Calculated properties

According to LAK + Boltzmann transport, fcc rhodium (100) surface with 4.3 oxygen atoms per square nanometer, deposited at random sites and annealed (mean value from 2 model surfaces, 116 Å² per periodic surface cell) (remark: the same calculation in r2SCAN missed its lab check; the samples are probably one ordered structure) has a 1 - p (0 for a specular surface) of 0.996 and a dρ/d(1/t) per surface in the thick-film limit of 6.57 μΩ cm nm.
At the LAK + Boltzmann transport level, (10-11) surface of hexagonal close-packed ruthenium with one adsorbed carbon atom per surface cell (termination with d₁₂ = 0.34 Å as cut, surface area per cell 105 Å²) (remark: the same calculation in r2SCAN missed its lab check) shows a 1 - p (0 for a specular surface) of 0.642, a ⟨Δρ·d⟩ per surface, average over current directions, thick film of 5.77 μΩ cm nm, a (ρ_film − ρ0)·t/2 for a thick film with two identical surfaces, j ∥ [1-210] of 5.42 μΩ cm nm, a (ρ_film − ρ0)·t/2 for a thick film with two identical surfaces, j ∥ [10-1-2] of 6.12 μΩ cm nm, a σ_diff per defect of 12.3 Å² and a rise in ρd above the clean-surface value, normalised to one defect per nm² of 1.10 μΩ cm nm.
At the r2SCAN + Boltzmann transport level, fluorite-type NiSi2(111) (Si termination) annealed after random deposition of 8.0 oxygen atoms per nm² (averaged over 2 configurations, as-cleaved spacing of 0.78 Å between the top layer and the next (Ni) layer, 151 Å² surface cell) (remark: this method missed its lab check on pure metals) shows a 1 - p (0 for a specular surface) of 0.747 and a dρ/d(1/t) per surface in the thick-film limit of 22.65 μΩ cm nm.
According to LAK + Boltzmann transport, N/bcc-Mo(100) (8.2 atoms nm⁻², randomly deposited, then annealed) (mean value from 2 model surfaces, 159 Å² per periodic surface cell) (remark: the same calculation in r2SCAN missed its lab check; the bare face reconstructs in this cell) has a 1 - p (0 for a specular surface) of 0.669 and a dρ/d(1/t) per surface in the thick-film limit of 9.00 μΩ cm nm.
According to r2SCAN + Boltzmann transport, I4/mmm Al4Ca(100) with a flat, clean surface (p(1×1) cell) (remark: this method missed its lab check on pure metals) has a 1 - p (0 for a specular surface) of 0.279, a ⟨Δρ·d⟩ per surface, average over current directions, thick film of 16.30 μΩ cm nm, a (ρ_film − ρ0)·t/2 for a thick film with two identical surfaces, j ∥ [010] of 10.09 μΩ cm nm, a (ρ_film − ρ0)·t/2 for a thick film with two identical surfaces, j ∥ [001] of 22.54 μΩ cm nm, a degree of diffuse electron scattering 1 - p without relaxation (0 when purely specular) of 0.259 and a (ρ − ρ_bulk)·d per surface of a thick film in the fully diffuse limit of 58.37 μΩ cm nm.
According to r2SCAN + Boltzmann transport, fcc Al(111) coated with a thin Ru film made by melt-and-quench (layer atom density 29 per nm², sample mean (N = 2), simulation cell area 111 Å²) (remark: this method missed its lab check; a learned potential made the layer; so thin a layer can crystallize, which makes the result depend on the cell) has a 1 - p (0 for a specular surface) of 0.914 and a dρ/d(1/t) per surface in the thick-film limit of 8.66 μΩ cm nm.
According to PBEsol + Boltzmann transport, fluorite AuAl2(110) with 7.8 O atoms per nm², deposited at random and annealed (mean value from 2 model surfaces, 153 Å² per periodic surface cell) (remark: the same calculation in r2SCAN missed its lab check on pure metals; the bare face reconstructs in this cell) has a 1 - p (0 for a specular surface) of 0.858, a ⟨Δρ·d⟩ per surface, average over current directions, thick film of 15.08 μΩ cm nm, a (ρ_film − ρ0)·t/2 for a thick film with two identical surfaces, j ∥ [1-10] of 14.98 μΩ cm nm and a (ρ_film − ρ0)·t/2 for a thick film with two identical surfaces, j ∥ [001] of 15.19 μΩ cm nm.
At the r2SCAN + Boltzmann transport level, C54 TiSi2(001) under a thin melt-quenched Ta layer (layer of 26 atoms per nm², mean of 2 samples, 157 Å² surface cell, with a the shortest axis and c the longest) (remark: this method missed its lab check on pure metals; a learned potential made the layer; the bare face reconstructs in this cell; so thin a layer can crystallize, which makes the result depend on the cell) shows a 1 - p (0 for a specular surface) of 0.823, a ⟨Δρ·d⟩ per surface, average over current directions, thick film of 13.52 μΩ cm nm, a (ρ_film − ρ0)·t/2 for a thick film with two identical surfaces, j ∥ [100] of 15.04 μΩ cm nm and a (ρ_film − ρ0)·t/2 for a thick film with two identical surfaces, j ∥ [010] of 11.99 μΩ cm nm.
At the r2SCAN + Boltzmann transport level, fcc iridium (111) surface with 7.8 carbon atoms per square nanometer, deposited at random sites and annealed (mean value from 2 model surfaces, 102 Å² per periodic surface cell) (remark: this method missed its lab check) shows a 1 - p (0 for a specular surface) of 0.819 and a dρ/d(1/t) per surface in the thick-film limit of 4.80 μΩ cm nm.
At the r2SCAN + Boltzmann transport level, bcc molybdenum (100) surface beneath a thin Si3N4 film quenched from the melt (layer atom density 48 per nm², sample mean (N = 2), simulation cell area 159 Å²) (remark: this method missed its lab check; a learned potential made the layer; the bare face reconstructs in this cell) shows a 1 - p (0 for a specular surface) of 0.764 and a dρ/d(1/t) per surface in the thick-film limit of 9.78 μΩ cm nm.
At the r2SCAN + Boltzmann transport level, fcc Al(111) with a single Ta adatom per supercell (cell cross-section parallel to the surface: 111 Å²) (remark: this method missed its lab check) shows a 1 - p (0 for a specular surface) of 0.817, a dρ/d(1/t) per surface in the thick-film limit of 7.74 μΩ cm nm, a σ_diff per defect of 37.6 Å² and a rise in ρd above the clean-surface value, normalised to one defect per nm² of 3.56 μΩ cm nm.
According to LAK + Boltzmann transport, H-terminated fcc Cu(100) (ordered 1×1 adlayer, θ = 1 ML) (p(1×1) cell) (remark: the same calculation in r2SCAN missed its lab check; the layer's order was imposed; the layer has no moiré or disorder to scatter from) has a 1 - p (0 for a specular surface) of 0.022 and a dρ/d(1/t) per surface in the thick-film limit of 0.25 μΩ cm nm.
According to r2SCAN + Boltzmann transport, a single O adatom per surface supercell on the Si-terminated (001) face of MnP-structured NiSi (surface termination: first layer 0.59 Å above second layer ((Ni)), surface unit cell area 103 Å²) (remark: this method missed its lab check on pure metals; the bare face reconstructs in this cell; includes a change of the whole surface's reconstruction) has a 1 - p (0 for a specular surface) of 0.719, a ⟨Δρ·d⟩ per surface, average over current directions, thick film of 12.71 μΩ cm nm, a (ρ_film − ρ0)·t/2 for a thick film with two identical surfaces, j ∥ [010] of 17.70 μΩ cm nm, a (ρ_film − ρ0)·t/2 for a thick film with two identical surfaces, j ∥ [100] of 7.77 μΩ cm nm, a σ_diff per defect of 30.1 Å² and a rise in ρd above the clean-surface value, normalised to one defect per nm² of 5.32 μΩ cm nm.
At the LAK + Boltzmann transport level, a single Ta adatom per surface supercell on the Al-terminated (100) face of CsCl-structured NiAl (cell cross-section parallel to the surface: 131 Å²) (remark: the same calculation in r2SCAN missed its lab check on pure metals) shows a 1 - p (0 for a specular surface) of 0.383, a dρ/d(1/t) per surface in the thick-film limit of 4.33 μΩ cm nm, a σ_diff per defect of 47.5 Å² and a rise in ρd above the clean-surface value, normalised to one defect per nm² of 5.36 μΩ cm nm.
According to PBEsol + Boltzmann transport, F/bcc-W(110) (7.9 atoms nm⁻², randomly deposited, then annealed) (mean value from 2 model surfaces, 114 Å² per periodic surface cell) (remark: the same calculation in r2SCAN missed its lab check) has a 1 - p (0 for a specular surface) of 0.532, a ⟨Δρ·d⟩ per surface, average over current directions, thick film of 7.14 μΩ cm nm, a (ρ_film − ρ0)·t/2 for a thick film with two identical surfaces, j ∥ [001] of 7.69 μΩ cm nm and a (ρ_film − ρ0)·t/2 for a thick film with two identical surfaces, j ∥ [1-10] of 6.58 μΩ cm nm.
At the PBEsol + Boltzmann transport level, Rh/Si-terminated B20 RhSi(100) with a flat, clean surface (cut with its top layer 0.89 Å above the next (Rh/Si) layer, primitive surface cell) (remark: the same calculation in r2SCAN missed its lab check on pure metals; leaves out conduction by topological surface states) shows a 1 - p (0 for a specular surface) of 0.194, a ⟨Δρ·d⟩ per surface, average over current directions, thick film of 25.10 μΩ cm nm, a Δρ·t per surface in the large-thickness limit (current along the higher-conductivity of two perpendicular in-plane axes) of 23.73 μΩ cm nm, a contribution of one surface to (ρ_film − ρ_bulk)·t at large thickness t, along the higher-resistivity of two orthogonal in-plane transport directions of 26.47 μΩ cm nm, a degree of diffuse electron scattering 1 - p without relaxation (0 when purely specular) of 0.196 and a (ρ − ρ_bulk)·d per surface of a thick film in the fully diffuse limit of 129.12 μΩ cm nm.
According to LAK + Boltzmann transport, C54 TiSi2(001) roughened by 0.25 monolayer of its own atoms on random lattice sites (mean of 2 samples, 157 Å² surface cell, with a the shortest axis and c the longest) (remark: the same calculation in r2SCAN missed its lab check on pure metals; the bare face reconstructs in this cell; a lower electronic state was found but not used) has a 1 - p (0 for a specular surface) of 0.727, a ⟨Δρ·d⟩ per surface, average over current directions, thick film of 11.89 μΩ cm nm, a (ρ_film − ρ0)·t/2 for a thick film with two identical surfaces, j ∥ [100] of 12.91 μΩ cm nm and a (ρ_film − ρ0)·t/2 for a thick film with two identical surfaces, j ∥ [010] of 10.86 μΩ cm nm.
At the PBEsol + Boltzmann transport level, D513 Cu2Al3(11-20) with one adsorbed F atom per cell (cell cross-section parallel to the surface: 142 Å²) (remark: the same calculation in r2SCAN missed its lab check on pure metals; a wider cell would probably scatter more) shows a 1 - p (0 for a specular surface) of 0.386, a ⟨Δρ·d⟩ per surface, average over current directions, thick film of 10.38 μΩ cm nm, a (ρ_film − ρ0)·t/2 for a thick film with two identical surfaces, j ∥ [0001] of 13.84 μΩ cm nm, a (ρ_film − ρ0)·t/2 for a thick film with two identical surfaces, j ∥ [1-100] of 6.87 μΩ cm nm, a σ_diff per defect of 15.5 Å² and a rise in ρd above the clean-surface value, normalised to one defect per nm² of 4.18 μΩ cm nm.
According to r2SCAN + Boltzmann transport, fluorite-structured CoSi2(111)-Si surface with 1 Cl adatom/cell (surface termination: first layer 0.77 Å above second layer ((Co)), surface unit cell area 147 Å²) (remark: this method missed its lab check on pure metals) has a 1 - p (0 for a specular surface) of 0.496, a dρ/d(1/t) per surface in the thick-film limit of 9.36 μΩ cm nm, a σ_diff per defect of 26.7 Å² and a rise in ρd above the clean-surface value, normalised to one defect per nm² of 5.04 μΩ cm nm.
At the PBEsol + Boltzmann transport level, CsCl-type RhAl(110) roughened by a two-layer-high mound of about one monolayer of its own atoms (cell cross-section parallel to the surface: 100 Å²) (remark: the same calculation in r2SCAN missed its lab check on pure metals; a wider cell would probably scatter more) shows a 1 - p (0 for a specular surface) of 0.418, a ⟨Δρ·d⟩ per surface, average over current directions, thick film of 11.58 μΩ cm nm, a (ρ_film − ρ0)·t/2 for a thick film with two identical surfaces, j ∥ [001] of 14.02 μΩ cm nm and a (ρ_film − ρ0)·t/2 for a thick film with two identical surfaces, j ∥ [1-10] of 9.12 μΩ cm nm.
At the r2SCAN + Boltzmann transport level, atomically smooth, adsorbate-free Si-terminated LaSi2(001) with the ThSi2 structure (as-cut d12 = 1.09 Å, second layer (Si), 1x1 surface unit cell) (remark: this method missed its lab check on pure metals) shows a 1 - p (0 for a specular surface) of 0.237, a ⟨Δρ·d⟩ per surface, average over current directions, thick film of 5.89 μΩ cm nm, a Δρ·t per surface in the large-thickness limit (current along the higher-conductivity of two perpendicular in-plane axes) of 5.89 μΩ cm nm, a contribution of one surface to (ρ_film − ρ_bulk)·t at large thickness t, along the higher-resistivity of two orthogonal in-plane transport directions of 5.90 μΩ cm nm, a degree of diffuse electron scattering 1 - p without relaxation (0 when purely specular) of 0.249 and a (ρ − ρ_bulk)·d per surface of a thick film in the fully diffuse limit of 24.90 μΩ cm nm.
At the r2SCAN + Boltzmann transport level, Cu-adsorbed CuAl2(110) (θ phase, Al-terminated, one adatom per supercell) (cut with its top layer 1.35 Å above the next (Al) layer, termination variant 1, 163 Å² surface cell) (remark: this method missed its lab check on pure metals) shows a 1 - p (0 for a specular surface) of 0.409, a ⟨Δρ·d⟩ per surface, average over current directions, thick film of 5.35 μΩ cm nm, a (ρ_film − ρ0)·t/2 for a thick film with two identical surfaces, j ∥ [001] of 4.43 μΩ cm nm, a (ρ_film − ρ0)·t/2 for a thick film with two identical surfaces, j ∥ [1-10] of 6.29 μΩ cm nm, a σ_diff per defect of 3.7 Å² and a rise in ρd above the clean-surface value, normalised to one defect per nm² of 0.48 μΩ cm nm.
At the PBEsol + SOC + Boltzmann transport level, I4/mmm Pt2Si(112) under a thin melt-quenched SiO2 layer (layer of 40 atoms per nm², mean of 2 samples, 137 Å² surface cell) (remark: the same calculation in r2SCAN missed its lab check on pure metals; a learned potential made the layer) shows a 1 - p (0 for a specular surface) of 0.893, a ⟨Δρ·d⟩ per surface, average over current directions, thick film of 27.81 μΩ cm nm, a (ρ_film − ρ0)·t/2 for a thick film with two identical surfaces, j ∥ [11-1] of 25.74 μΩ cm nm and a (ρ_film − ρ0)·t/2 for a thick film with two identical surfaces, j ∥ [1-10] of 29.91 μΩ cm nm.
According to LAK + Boltzmann transport, CsCl-type IrAl(110) surface with an annealed, randomly deposited O coverage of 7.9 nm⁻² (mean value from 2 model surfaces, 101 Å² per periodic surface cell) (remark: the same calculation in r2SCAN missed its lab check on pure metals; a wider cell would probably scatter more) has a 1 - p (0 for a specular surface) of 0.419, a ⟨Δρ·d⟩ per surface, average over current directions, thick film of 20.48 μΩ cm nm, a (ρ_film − ρ0)·t/2 for a thick film with two identical surfaces, j ∥ [001] of 10.28 μΩ cm nm and a (ρ_film − ρ0)·t/2 for a thick film with two identical surfaces, j ∥ [1-10] of 30.98 μΩ cm nm.
At the LAK + Boltzmann transport level, fcc Cu(111) under a thin melt-quenched TiN layer (layer of 43 atoms per nm², mean of 2 samples, 89 Å² surface cell) (remark: the same calculation in r2SCAN missed its lab check; a learned potential made the layer; so thin a layer can crystallize, which makes the result depend on the cell) shows a 1 - p (0 for a specular surface) of 0.904 and a dρ/d(1/t) per surface in the thick-film limit of 10.62 μΩ cm nm.
According to PBEsol + Boltzmann transport, D022 Al3Ti(112) with one adsorbed H atom per cell (cell cross-section parallel to the surface: 110 Å²) (remark: the same calculation in r2SCAN missed its lab check on pure metals) has a 1 - p (0 for a specular surface) of 0.809, a ⟨Δρ·d⟩ per surface, average over current directions, thick film of 20.41 μΩ cm nm, a (ρ_film − ρ0)·t/2 for a thick film with two identical surfaces, j ∥ [11-1] of 23.19 μΩ cm nm, a (ρ_film − ρ0)·t/2 for a thick film with two identical surfaces, j ∥ [1-10] of 17.65 μΩ cm nm, a σ_diff per defect of 10.5 Å² and a rise in ρd above the clean-surface value, normalised to one defect per nm² of 2.65 μΩ cm nm.
According to LAK + Boltzmann transport, clean, atomically flat CsCl-type OsAl(110) surface (cell cross-section parallel to the surface: 102 Å²) (remark: the same calculation in r2SCAN missed its lab check on pure metals; the bare face reconstructs in this cell) has a 1 - p (0 for a specular surface) of 0.556, a ⟨Δρ·d⟩ per surface, average over current directions, thick film of 6.16 μΩ cm nm, a (ρ_film − ρ0)·t/2 for a thick film with two identical surfaces, j ∥ [001] of 1.54 μΩ cm nm, a (ρ_film − ρ0)·t/2 for a thick film with two identical surfaces, j ∥ [1-10] of 10.79 μΩ cm nm, a degree of diffuse electron scattering 1 - p without relaxation (0 when purely specular) of 0.447 and a (ρ − ρ_bulk)·d per surface of a thick film in the fully diffuse limit of 11.08 μΩ cm nm.
According to LAK + Boltzmann transport, atomically smooth, adsorbate-free Zr-terminated ZrSi(010) with the CrB structure (as-cut d12 = 0.67 Å, second layer (Si), 1x1 surface unit cell) (remark: the same calculation in r2SCAN missed its lab check on pure metals) has a 1 - p (0 for a specular surface) of 0.050, a ⟨Δρ·d⟩ per surface, average over current directions, thick film of 1.76 μΩ cm nm, a (ρ_film − ρ0)·t/2 for a thick film with two identical surfaces, j ∥ [001] of 2.41 μΩ cm nm, a (ρ_film − ρ0)·t/2 for a thick film with two identical surfaces, j ∥ [100] of 1.12 μΩ cm nm, a degree of diffuse electron scattering 1 - p without relaxation (0 when purely specular) of 0.059 and a (ρ − ρ_bulk)·d per surface of a thick film in the fully diffuse limit of 35.02 μΩ cm nm.
At the r2SCAN + Boltzmann transport level, fcc Rh(100) coated with a thin Ta film made by melt-and-quench (layer atom density 26 per nm², sample mean (N = 2), simulation cell area 116 Å²) (remark: this method missed its lab check; a learned potential made the layer; so thin a layer can crystallize, which makes the result depend on the cell) shows a 1 - p (0 for a specular surface) of 0.749 and a dρ/d(1/t) per surface in the thick-film limit of 4.99 μΩ cm nm.
According to PBEsol + Boltzmann transport, I4/mmm Pt2Si(112) with 8.1 O atoms per nm², deposited at random and annealed (mean value from 2 model surfaces, 137 Å² per periodic surface cell) (remark: the same calculation in r2SCAN missed its lab check on pure metals) has a 1 - p (0 for a specular surface) of 0.932, a ⟨Δρ·d⟩ per surface, average over current directions, thick film of 28.13 μΩ cm nm, a (ρ_film − ρ0)·t/2 for a thick film with two identical surfaces, j ∥ [11-1] of 24.24 μΩ cm nm and a (ρ_film − ρ0)·t/2 for a thick film with two identical surfaces, j ∥ [1-10] of 31.99 μΩ cm nm.
At the PBEsol + Boltzmann transport level, thin melt-quenched Al2O3 film on fcc Cu(110) (layer atom density 51 per nm², sample mean (N = 2), simulation cell area 108 Å²) (remark: the same calculation in r2SCAN missed its lab check; a learned potential made the layer) shows a 1 - p (0 for a specular surface) of 0.435, a ⟨Δρ·d⟩ per surface, average over current directions, thick film of 5.70 μΩ cm nm, a (ρ_film − ρ0)·t/2 for a thick film with two identical surfaces, j ∥ [1-10] of 5.80 μΩ cm nm and a (ρ_film − ρ0)·t/2 for a thick film with two identical surfaces, j ∥ [001] of 5.60 μΩ cm nm.
At the LAK + Boltzmann transport level, fcc Cu(100) under a thin melt-quenched SiO2 layer deposited with about 4 extra O atoms per nm² (layer atom density 42 per nm², sample mean (N = 2), simulation cell area 102 Å²) (remark: the same calculation in r2SCAN missed its lab check; a learned potential made the layer) shows a 1 - p (0 for a specular surface) of 0.483 and a dρ/d(1/t) per surface in the thick-film limit of 5.51 μΩ cm nm.